DFT results

Formula & Symmetry & Theory & Remark & Total magnetic moment per atom [μ_B/atom] \\
\hline
CsFeO2 & C2 & r²SCAN+U & - & 0.00 \\
BiOF & P213 & r²SCAN & - & 0.00 \\
monoclinic RbLu(SO4)2 & P2/c & r²SCAN & - & 0.00 \\
Cu3Ni2Re2O12 & Pn-3 & r²SCAN+U & the magnetic order is undecided & 0.37 \\
α-GaGeTe & - & r²SCAN+D4 & - & 0.00 \\
tetragonal LiFe3PdGa3Al2 & P4/nmm & GGA-PBEsol & the magnetic order is undecided & 0.14 \\
Mo4Sb2Te11 & R3 & optB86b-vdW & - & 0.00 \\
monoclinic NiAuSn2Bi4 & P2_1/m & r²SCAN+rVV10 & - & 0.00 \\
monoclinic ZrMoGa3 & C2 & GGA-PBEsol & - & 0.00 \\
cubic Hf3VRu8Ge4 & Pm-3m & GGA-PBEsol & - & 0.06 \\
orthorhombic Sc3Ge2 & Pmma & r²SCAN & the magnetic order is undecided & 0.02 \\
GeSeS2 & P-1 & r²SCAN & - & 0.00 \\